DFT results

We ran DFT-r2SCAN on Mg4Ag3Zn2 (space group C2/m) and found that its mean atoms-in-molecules (AIM) charge on Mg is 1.54 e, its mean atoms-in-molecules (AIM) charge on Ag is -1.31 e and its mean atoms-in-molecules (AIM) charge on Zn is -1.12 e.

We ran DFT-r2SCAN on ZrTi2As (space group Cmcm) and found that its mean atoms-in-molecules (AIM) charge on Zr is 0.86 e, its mean atoms-in-molecules (AIM) charge on Ti is 0.59 e and its mean atoms-in-molecules (AIM) charge on As is -2.03 e.

When Na2NiPuO6 (space group P2_1/c) is calculated with r2SCAN+U, the mean atoms-in-molecules (AIM) charge on Na is 0.89 e, the mean atoms-in-molecules (AIM) charge on Ni is 1.51 e, the mean atoms-in-molecules (AIM) charge on Pu is 2.72 e and the mean atoms-in-molecules (AIM) charge on O is -1.00 e.

We ran r2SCAN+rVV10 on ordered Ba0.5Ca0.5S (space group P4/nmm) and found that its mean atoms-in-molecules (AIM) charge on Ba is 1.43 e, its mean atoms-in-molecules (AIM) charge on Ca is 1.55 e and its mean atoms-in-molecules (AIM) charge on S is -1.49 e.

When La6Co13Tl (space group I4/mcm) is calculated with DFT-r2SCAN, the mean atoms-in-molecules (AIM) charge on La is 1.05 e, the mean atoms-in-molecules (AIM) charge on Co is -0.33 e and the mean atoms-in-molecules (AIM) charge on Tl is -2.01 e.

We ran DFT-r2SCAN on Ni2Ir (space group Cmcm) and found that its mean atoms-in-molecules (AIM) charge on Ni is 0.20 e and its mean atoms-in-molecules (AIM) charge on Ir is -0.40 e.

When Ba2AgAu3In4 (space group P-4m2) is calculated with DFT-r2SCAN, the mean atoms-in-molecules (AIM) charge on Ba is 1.32 e, the mean atoms-in-molecules (AIM) charge on Ag is -0.49 e, the mean atoms-in-molecules (AIM) charge on Au is -1.12 e and the mean atoms-in-molecules (AIM) charge on In is 0.30 e.

We ran DFT-r2SCAN on Y2CoAl8 (space group P4/mmm) and found that its mean atoms-in-molecules (AIM) charge on Y is 1.28 e, its mean atoms-in-molecules (AIM) charge on Co is -3.82 e and its mean atoms-in-molecules (AIM) charge on Al is 0.16 e.

We ran r2SCAN+rVV10 on C12H10Cl2N2Zn (space group P-1) and found that its mean atoms-in-molecules (AIM) charge on N is -1.36 e, its mean atoms-in-molecules (AIM) charge on H is 0.09 e, its mean atoms-in-molecules (AIM) charge on Zn is 1.20 e, its mean atoms-in-molecules (AIM) charge on C is 0.17 e and its mean atoms-in-molecules (AIM) charge on Cl is -0.69 e.

We ran DFT-r2SCAN on HfTi2Pd4Sb4 (space group I-42m) and found that its mean atoms-in-molecules (AIM) charge on Hf is 1.75 e, its mean atoms-in-molecules (AIM) charge on Ti is 1.49 e, its mean atoms-in-molecules (AIM) charge on Pd is -1.03 e and its mean atoms-in-molecules (AIM) charge on Sb is -0.16 e.

When ordered ScTa0.5Nb0.5Ge (space group P-4m2) is calculated with DFT-r2SCAN, the mean atoms-in-molecules (AIM) charge on Sc is 1.51 e, the mean atoms-in-molecules (AIM) charge on Ta is 0.32 e, the mean atoms-in-molecules (AIM) charge on Nb is 0.38 e and the mean atoms-in-molecules (AIM) charge on Ge is -1.86 e.

When AgGeF5 (space group C2/c) is calculated with DFT-r2SCAN, the mean atoms-in-molecules (AIM) charge on Ag is 0.86 e, the mean atoms-in-molecules (AIM) charge on Ge is 2.79 e and the mean atoms-in-molecules (AIM) charge on F is -0.73 e.

We ran DFT-r2SCAN on ScNbP (space group Pnma) and found that its mean atoms-in-molecules (AIM) charge on Sc is 1.47 e, its mean atoms-in-molecules (AIM) charge on Nb is 0.35 e and its mean atoms-in-molecules (AIM) charge on P is -1.82 e.

We ran r2SCAN+rVV10 on LaAgTe2 (space group P-42_1m) and found that its mean atoms-in-molecules (AIM) charge on Ag is 0.14 e, its mean atoms-in-molecules (AIM) charge on La is 1.74 e and its mean atoms-in-molecules (AIM) charge on Te is -0.94 e.

We ran r2SCAN+rVV10 on CaLaO2I (space group P2_1/m) and found that its mean atoms-in-molecules (AIM) charge on Ca is 1.56 e, its mean atoms-in-molecules (AIM) charge on La is 2.02 e, its mean atoms-in-molecules (AIM) charge on O is -1.40 e and its mean atoms-in-molecules (AIM) charge on I is -0.79 e.

When Ti5TaNb6 (space group Cmmm) is calculated with DFT-r2SCAN, the mean atoms-in-molecules (AIM) charge on Ti is 0.78 e, the mean atoms-in-molecules (AIM) charge on Ta is -0.52 e and the mean atoms-in-molecules (AIM) charge on Nb is -0.56 e.

When Ti4GePN2 (space group P-6m2) is calculated with DFT-r2SCAN, the mean atoms-in-molecules (AIM) charge on Ti is 1.56 e, the mean atoms-in-molecules (AIM) charge on Ge is -1.10 e, the mean atoms-in-molecules (AIM) charge on P is -1.36 e and the mean atoms-in-molecules (AIM) charge on N is -1.89 e.

We ran r2SCAN+U on LiV2(PO4)3 (space group P2_1/c) and found that its mean atoms-in-molecules (AIM) charge on Li is 0.91 e, its mean atoms-in-molecules (AIM) charge on V is 2.35 e, its mean atoms-in-molecules (AIM) charge on P is 3.91 e and its mean atoms-in-molecules (AIM) charge on O is -1.44 e.

We ran DFT-r2SCAN on Ba2MgCu3As4 (space group P-4m2) and found that its mean atoms-in-molecules (AIM) charge on Ba is 1.29 e, its mean atoms-in-molecules (AIM) charge on Mg is 1.59 e, its mean atoms-in-molecules (AIM) charge on Cu is 0.07 e and its mean atoms-in-molecules (AIM) charge on As is -1.09 e.

When Sr3Cr2ZrO9 (space group C2) is calculated with r2SCAN+U, the mean atoms-in-molecules (AIM) charge on Sr is 1.63 e, the mean atoms-in-molecules (AIM) charge on Cr is 2.10 e, the mean atoms-in-molecules (AIM) charge on Zr is 2.59 e and the mean atoms-in-molecules (AIM) charge on O is -1.30 e.

When C14H11N3O2S (space group P-1) is calculated with r2SCAN+rVV10, the mean atoms-in-molecules (AIM) charge on C is 0.20 e, the mean atoms-in-molecules (AIM) charge on H is 0.08 e, the mean atoms-in-molecules (AIM) charge on O is -1.16 e, the mean atoms-in-molecules (AIM) charge on N is -0.51 e and the mean atoms-in-molecules (AIM) charge on S is 0.18 e.

We ran DFT-r2SCAN on Y3Cu4Ge2Si2 (space group Immm) and found that its mean atoms-in-molecules (AIM) charge on Y is 1.66 e, its mean atoms-in-molecules (AIM) charge on Cu is -0.29 e, its mean atoms-in-molecules (AIM) charge on Ge is -1.21 e and its mean atoms-in-molecules (AIM) charge on Si is -0.69 e.

When CsYbCoS3 (space group Cmcm) is calculated with r2SCAN+rVV10, the mean atoms-in-molecules (AIM) charge on Cs is 0.82 e, the mean atoms-in-molecules (AIM) charge on Yb is 1.80 e, the mean atoms-in-molecules (AIM) charge on Co is 0.85 e and the mean atoms-in-molecules (AIM) charge on S is -1.16 e.

We ran r2SCAN+U on NiSnF6 (space group R-3) and found that its mean atoms-in-molecules (AIM) charge on Ni is 1.55 e, its mean atoms-in-molecules (AIM) charge on Sn is 2.87 e and its mean atoms-in-molecules (AIM) charge on F is -0.74 e.